DFT results

double perovskite MoMnBa2O6 by r²SCAN+U => formation energy -2.7 eV/atom
cesium sodium cerium fluoride Cs7Na5Ce4F24 in P21 by r²SCAN+U => formation energy -3.5 eV/atom
intermetallic Sr2IrPtSn2 in Pmc21 by DFT (r2SCAN) => formation energy -0.7 eV/atom
sodium scandium oxide NaScO2 in Fd-3m by hybrid DFT (HSE06) => formation energy -3.0 eV/atom
sodium actinium technetium oxide NaAcTcO4 in Aem2 by DFT (r2SCAN) => formation energy -2.4 eV/atom
magnesium vanadium oxide Mg2VO3 in C2/m by DFT (r2SCAN) => formation energy -2.7 eV/atom
Li3CoO4 in Pmn21 by r²SCAN+U => formation energy -1.5 eV/atom
intermetallic LaFeNi4 in P63/mmc by DFT (r2SCAN) => formation energy -0.2 eV/atom; vs measured: LaFeNi4 (CaCu5 type, P6/mmm): formation enthalpy = -0.224 eV/atom (298 K, calorimetry)
tungsten cobalt nickel silicide W2CoNiSi2 in Cmcm, spin polarisation off by DFT (r2SCAN) => formation energy -0.4 eV/atom
C2N2BrCl in Pmmn by r²SCAN+D4 => formation energy 0.4 eV/atom
nickel beryllium silicide Ni2BeSi2 in I4/mmm by DFT (r2SCAN) => formation energy -0.2 eV/atom
cesium protactinium fluoride Cs2PaF7 in Pmmn by r²SCAN+rVV10 => formation energy -3.8 eV/atom